Compound	Symmetry	Case	Theory	Specific surface energy [J/m2]
AuGa(100)	Pnma	12.4 Å thick layer	PET-MAD-S 1.6 (machine-learned potential)	0.90